compound; case; functional; remark; ²⁷Al isotropic hyperfine coupling constant [MHz]; ²⁷Al anisotropic hyperfine constant b (A∥ = a + 2b) [MHz]
aluminium nitride; Co replacing Al, charge -1, spin 3/2, about C3v symmetry, nucleus: Al with 4 N at 1.86 to 1.90 Å, 3.07 Å from the atom with the most spin, mean of 3 alike; hybrid DFT (HSE06); the isotropic part lacks core polarization; 0.94; 0.65